{"compound": "Cu2MgGeSe4", "space_group": "I-42m", "method": "DFT-r2SCAN", "strongest infrared line [cm-1]": 267, "strongest infrared line's intensity [km/mol]": 499, "total infrared intensity [km/mol]": 1344, "highest polar longitudinal frequency [cm-1]": 303}
{"compound": "Ga2TiO5", "space_group": "P21, no. 4", "method": "DFT-r2SCAN", "strongest infrared line [cm-1]": 529, "strongest infrared line's intensity [km/mol]": 1299, "total infrared intensity [km/mol]": 8213, "highest polar longitudinal frequency [cm-1]": 873}
{"compound": "Tl2Co(H2P2O7)2·2H2O", "space_group": "P-1", "method": "r²SCAN+U and HSE06", "strongest infrared line [cm-1]": 2616, "strongest infrared line's intensity [km/mol]": 8707, "total infrared intensity [km/mol]": 37716, "highest polar longitudinal frequency [cm-1]": 3438}
{"compound": "TmVO3", "space_group": "Pnma, no. 62", "method": "r²SCAN+U and HSE06", "strongest infrared line [cm-1]": 383, "strongest infrared line's intensity [km/mol]": 667, "total infrared intensity [km/mol]": 4794, "highest polar longitudinal frequency [cm-1]": 750}